DFT results

PtS3SeW in P3m1, No. 156 | MS0 (remark: doubtful: it includes the strain energy of another functional's geometry) | formation energy per atom: -0.31 eV per atom